Calculated properties

At the PBEsol level, monoclinic In₂Ga₃As₃Sb₂ (010) (Cm) (8.5 Å slab) shows an E_vac − E_VBM of 4.7 eV.
At the HSE06 level, monoclinic LaTl₅Te₄ (110) (C2/m) (8.9 Å slab) shows an E_vac − E_VBM of 4.8 eV.
At the PBEsol level, orthorhombic Al₂BAs₃ (010) (Imm2) (22.8 Å slab) shows an E_vac − E_VBM of 4.6 eV.
At the LDA level, orthorhombic KGeNO (100) (Pca2₁) (5.7 Å slab) shows an E_vac − E_VBM of 4.2 eV.
At the BEEF-vdW level, rhombohedral KBS₂ (101̄1) (R3̄c) (10.7 Å slab) shows an E_vac − E_VBM of 5.4 eV.
At the PBEsol level, orthorhombic CdHg₃ZnTe₅ (100) (Imm2) (9.1 Å slab) shows an E_vac − E_VBM of 5.0 eV.
According to r2SCAN+D3(BJ), 2H delafossite CuAlO₂ (101̄0) (9.9 Å slab) has an E_vac − E_VBM of 4.8 eV.
At the rev-vdW-DF2 level, a sheet of ZnPS3 (R-3) (1 layer) shows an E_vac − E_VBM of 6.2 eV.
At the HISS+SOC level, a 2D form of monoclinic Bi₅SbS₄Te₅ (Cm) (layer count 1) shows an E_vac − E_VBM of 6.2 eV.
According to revTPSS, hexagonal LiBaBi (112̄0) (P6₃/mmc) (9.9 Å slab) has an E_vac − E_VBM of 3.1 eV.
At the r2SCAN+D3(BJ) level, monoclinic YSc₄AlN₆ (100) (C2/m) (9.5 Å slab) shows an E_vac − E_VBM of 3.3 eV.
At the r2SCAN+D3(BJ)-ATM level, monoclinic KCNSe (010) (P2₁/c) (11.2 Å slab) shows an E_vac − E_VBM of 5.7 eV.
According to r2SCAN, the (100) surface of B5P2AsSb2 (C2) (15.3 Å film) has an E_vac − E_VBM of 4.9 eV.
According to TASK, monoclinic MgCdS₂ (010) (Cm) (6.1 Å slab) has an E_vac − E_VBM of 6.3 eV.
At the PBEsol level, cubic Cs₂RbGaF₆ (110) (Fm3̄m) (9.7 Å slab) shows an E_vac − E_VBM of 7.1 eV.
According to HSE06, the (100) surface of La2SnSe5 (Pbam) (4.0 Å film) has an E_vac − E_VBM of 6.5 eV.